Computed values

## hydroxylated monoclinic HfO2(-111), with 2.3 terminal OH and 2.3 bridging OH per nm², band of the O-H stretch of OH bonded to Hf (one mode per cell) at the reacting site before the step O-H* + RuCp2 → O-Ru(C5H5)* + CpH, 1.3 nm² cell
PBEsol results
remark: such values missed their lab check in r2SCAN+rVV10
harmonic vibrational frequency: 3705 cm^-1

## bare Ir(111), band of the Ir-H stretch of IrH bonded to 9 Ir (one mode per cell) at the reacting site after the step OH* → O* + H* (earlier: OH is adsorbed alone), 1.0 nm² cell
rev-vdW-DF2 results
remark: such values missed their lab check in r2SCAN+rVV10; the product may have lower forms
harmonic vibrational frequency: 2134 cm^-1

## (101)-oriented alpha-cristobalite SiO$_2$ with 4.9 Q3 Si-OH surface sites per nm², band of the O-H stretch of OH bonded to Hf (the 3rd highest in wavenumber of 3 such; one mode per cell) at the reacting site before the step Hf-O-H* + Zr(NMe2)4 → Hf-O-Zr(NMe2)3* + HNMe2 (earlier: HfCl4 binds at O-H and loses Cl as HCl, then H2O replaces the grafted group's Cl with OH, releasing HCl (three times)), simulation cell of 1.6 nm²
PBEsol results
remark: such values missed their lab check in r2SCAN+rVV10
harmonic vibrational frequency: 3709 cm^-1

## amorphous InGaZnO4 with 6.9 OH per nm², band of the bend of OH bonded to Ga and In (the 3rd highest in wavenumber of 4 such; 2 modes per cell) at the reacting site before the step O-H* + O-AlCl2* → (O)2AlCl* + HCl (earlier: AlCl3 monomer binds at O-H and loses Cl as HCl), 1.2 nm² cell
PBEsol results
remark: such values missed their lab check in r2SCAN+rVV10; one small patch, and a learned potential made the glass; other bonds also changed, which the equation doesn't show
intensity-weighted mean harmonic frequency: 841 cm^-1

## Si$_{0.5}$Ge$_{0.5}$(100) with OH at each dimer's Si site and H at its Ge site, arranged on alternate sides of the dimer row, gain peak (mostly the Ge-H stretch of GeH bonded to Ge and two Si) in the infrared difference spectrum (after less before, reacting groups only, field normal to the surface, 20 cm-1 line width) of the step O-H* + MoO2Cl2 → O-MoO2Cl* + HCl, simulation cell of 1.2 nm²
r2SCAN+rVV10 results
remark: one random arrangement of the alloy; the product may have lower forms
harmonic vibrational frequency: 2097 cm^-1

## HfZrO$_4$ (Pc), La$_{Zr}$–N$_{O}$, polar orthorhombic phase, Hf and Zr in alternate (001) planes, charge +2, at a 3-fold site of O, C1 symmetry, local vibrational mode: the only one
HSE06 at r2SCAN's lattice results
remark: its lab check passed, but had no case like this
harmonic frequency: 998 cm^-1

## bare Ru(0001), band of the symmetric Ru-C stretch of CH3 bonded to three Ru (3 modes per cell) at the reacting site after the step AlMe2* → AlMe* + Me* (earlier: AlMe3 monomer dissociates at its bond to Me), 1.0 nm² cell
rev-vdW-DF2 results
remark: such values missed their lab check in r2SCAN+rVV10; one Me had left the Al atom beforehand, which the equation doesn't show; the product may have lower forms
intensity-weighted mean harmonic frequency: 375 cm^-1

## β-Si$_3$N$_4$(0001) with 6.0 NH$_2$/nm² and 6.0 NH/nm², band of the Si-N stretch of NH2 bonded to Si (mixed with the motion of the slab's own bonds; 5 modes per cell) at the reacting site before the step N-H* + Hf(NEtMe)4 → N-Hf(NEtMe)3* + HNEtMe, simulation cell of 1.5 nm²
rev-vdW-DF2 results
remark: such values missed their lab check in r2SCAN+rVV10
intensity-weighted mean harmonic frequency: 809 cm^-1

## hydrogen-terminated Si-face 4H-SiC(0001) surface (one H on each surface Si), band of the torsion of CH3 bonded to N (mixed with the skeletal bend at Hf bonded to three N and Si; rock of CH3 bonded to N; 4 modes per cell) at the reacting site after the step Si-H* + Hf(NMe2)4 → Si-Hf(NMe2)3* + HNMe2, simulation cell of 1.0 nm²
PBEsol results
remark: the product may have lower forms
intensity-weighted mean harmonic frequency: 330 cm^-1

## zinc-blende GaAs, S$_{As}$–H$_{i}$, charge 0, C3v symmetry, local vibrational mode: the highest of 4, mainly a stretch of Ga-H
PBEsol at r2SCAN's lattice results
harmonic mode frequency ω (64-site supercell, Brillouin zone sampled at one point): 1614 cm^-1

## zinc-blende GaP, S$_{P}$–H$_{i}$, charge 0, C3v symmetry, local vibrational mode: the 3rd highest of 3 found about its light atoms, 2-fold degenerate, in a phonon gap
HSE06 at r2SCAN's lattice results
remark: its lab check passed, but had no case like this
harmonic mode frequency ω (64-site supercell, Brillouin zone sampled at one point): 302 cm^-1

## otherwise H-terminated Si(111), gain peak (mostly the Si-H stretch of SiH bonded to two Cl and Si) in the infrared difference spectrum (after less before, reacting groups only, field normal to the surface, 20 cm-1 line width) of the step SiHCl3(g) → SiHCl2* + Cl* (at two neighbouring top atoms (bare Si and bare Si)), simulation cell of 1.2 nm²
r2SCAN+rVV10 results
remark: the product may have lower forms
harmonic vibrational frequency: 2225 cm^-1

## otherwise H-terminated Ge(110), band of the scissor of BH2 bonded to two Ge (one mode per cell) at the reacting site after the step B2H6(g) → BH3* + BH3(g) (at two bonded surface atoms (bare Ge and bare Ge)), simulation cell of 1.4 nm²
r2SCAN+rVV10 results
remark: the product may have lower forms
harmonic vibrational frequency: 1060 cm^-1
harmonic freq. (deuterated, H → D): 788 cm^-1

## zinc-blende CdTe (F-43m), In$_{Cd}$–P$_{Te}$, charge 0, C3v symmetry, local vibrational mode: the highest of 2, mainly a stretch of In-P
HSE06 at r2SCAN's lattice results
harmonic mode frequency ω (64-site supercell, Brillouin zone sampled at one point): 318 cm^-1

## bare Mo(110), band of the Si-Cl stretch of Cl bonded to Si (mixed with the symmetric Mo-Si stretch of Si bonded to Cl and three Mo; one mode per cell) at the reacting site before the step SiH2Cl* → SiH2* + Cl* (earlier: SiH2Cl2 dissociates at its bond to Cl), 1.1 nm² cell
r2SCAN+rVV10 results
remark: such values missed their lab check in r2SCAN+rVV10
harmonic vibrational frequency: 585 cm^-1
harmonic freq. (deuterated, H → D): 583 cm^-1

## A-type La$_2$O$_3$, Y$_{La}$–H$_{i}$, charge +1, C1 symmetry, local vibrational mode: the highest of 3, mainly a stretch of O-H
PBEsol at r2SCAN's lattice results
remark: rough, as the stretch pulls hard on its neighbours
harmonic frequency: 3129 cm^-1